Simulation summary

| crystal | symmetry | case | method | remark | result |
|---|---|---|---|---|---|
| MnScSi | P4/nmm | - | PBEsol | - | bulk modulus 120 GPa |
| BHfRh3 | Pm-3m | - | r²SCAN | - | lattice constant a 4.096 Å |
| AsCuLiRb | P21/m | - | PBEsol | doubtful | hole mass (harmonic mean over directions) 0.267 m_e |
| Rh2Ti2Y | I4/mmm | neutral interstitial hydrogen atom (H_i), calculated in a cell of 25 atoms | r²SCAN | - | largest shift of a host atom 0.040 Å |
| (100)-oriented PtSSi surface | Pca21 | 5.8-Å-thick slab | r²SCAN | - | surface energy 0.6 J/m2 |
| AlCuZn2 | - | slab cut parallel to the (100) plane, roughly 9 angstroms thick, using the ordered phase's crystallographic axes, outermost aluminum atoms replaced by gallium | PBEsol | doubtful | density of states within about 0.2 eV of the Fermi level 0.302 states/eV per atom |
| Al2AsInP2 | P63mc | silicon replacing arsenic (Si_As), on 1 of 8 sublattice sites | r²SCAN | doubtful: the moment doesn't fit the electron count, so bands are partly filled on this k-mesh | net spin moment of the cell 0.555 μB; largest spin moment on one atom 0.125 μB |
| Ge5Si2C9 | P1 | Sb substituting for Ge (site 2 of 5), 1 in 15 | vdW-DF3-opt1 | doubtful: it includes the strain energy of another functional's geometry | substitution energy 1.5 eV |
| Hf2SnSSe5 | Cm | sheet, 1 layer | rVV10 | - | energy of formation -0.9 eV/atom |
| GeSi9Sn4 | Cm | neutral vacancy on the tin sublattice (V_Sn) (site 2 of 4), 42-atom supercell, referenced to the pure elements | WC | doubtful: it includes the strain energy of another functional's geometry | defect formation energy -0.4 eV |
| CuRhTi6 | I4/mmm | - | PET-MAD-S 1.6 (machine-learned potential) | without LO-TO splitting | top optical phonon 268 cm-1 |
| (010)-oriented Cd3Se2Te surface | Cc | 11.4-Å-thick slab | r²SCAN | - | electron affinity 4.2 eV |
| benitoite-type BaO9Si4 | - | - | evGW0@r²SCAN | - | theoretical widest gap near the Fermi level 7.189 eV; theoretical gap between filled and empty levels 7.189 eV |
| Ac2MgNiO6 | Fm-3m | nitrogen replacing oxygen (N_O), on 1 of 24 sublattice sites | PBEsol+SOC | - | net spin moment of the cell 0.997 μB; largest spin moment on one atom 0.471 μB; largest orbital moment on one atom, in size 0.030 μB |
| stannite-type Cu2GeTe4Zn | - | - | HSE06 | doubtful | theoretical widest gap near the Fermi level 0.532 eV |
| (10-10)-oriented Ag3Au2Y3 surface | P-62m | 19.1-Å-thick slab | PBEsol | - | work function 3.5 eV |
| AlISe | C2/m | tellurium replacing iodine (Te_I), on 1 of 12 sublattice sites | HSE06+D3(BJ) | doubtful | theoretical widest gap near the Fermi level 1.456 eV |
| Ga2Ni3Sc | P63/mmc | - | MACE-MPA-0 (machine-learned potential) | - | volume 14 Å³/atom |
| CaCuGaLa | - | slab cut parallel to the (110) plane, approximately 10 Å thick, with Mg on the outermost Ca sites | vdW-DF | - | density of states within about 0.2 eV of the Fermi level 0.623 states/eV per atom |
| (10-10)-oriented CuPd2Sc3 surface | P-3m1 | 11.9-Å-thick slab | r²SCAN+SOC | doubtful: it includes the strain energy of another functional's geometry | surface energy 1.5 J/m2 |
| GaIn6Se3Te4 | Cm | neutral selenium-on-tellurium antisite (Se_Te) (site 2 of 4), 42-atom supercell, referenced to the pure elements | PBEsol | - | defect formation energy -0.3 eV |
| HfS2Te2V | P2/m | 2D form, 2 layers thick | LDA | - | work function 5.3 eV |
| CrO4Pd | Cmmm | - | AM05 | - | net moment 0.3 μB/atom |
| Cd3Hg2STe4 | P1 | - | r²SCAN | - | energy of formation -0.4 eV/atom |
| In2S3 | - | bromine replacing sulfur (Br_S) (site 3 of 3) in a sheet, on 1 of 12 sublattice sites | HSE06 | doubtful | net spin moment of the cell 0.000 μB; largest spin moment on one atom 0.000 μB |
| Sc2Bi2Sb2Te9 | Cm | sheet, 2 layers | r²SCAN+D3(BJ) | doubtful | hole mass (harmonic mean over directions) 2.000 m_e |
| Mg2N3Ta | C2/m | - | r²SCAN+rVV10 | - | hole mass (harmonic mean over directions) 0.512 m_e |
| La2RhAs2 | P63/mmc | (11-20) surface, 4.2 Å film | r²SCAN | - | mean distance to the nearest neighbour 2.677 Å; distance between the film's outermost nuclei 2.749 Å; shortest distance between two atoms 2.433 Å |
| (010)-oriented Cd3HgSe4 surface | Pmn21 | 14.9-Å-thick slab | LDA | - | ionization energy 5.7 eV |
| ZrTe2 | Cmc21 | - | rVV10 | doubtful | density of states within about 0.4 eV of the Fermi level 0.341 states/eV per atom |
| NbWS2Se2 | P3m1 | neutral W interstitial, 48-atom cell | r²SCAN | - | density of states within about 0.4 eV of the Fermi level 0.433 states/eV per atom |
| In3Ir2 | - | slab cut parallel to the (0001) plane, approximately 11 Å thick, with Zn on the outermost In sites | r²SCAN | - | density of states within about 0.2 eV of the Fermi level 0.423 states/eV per atom |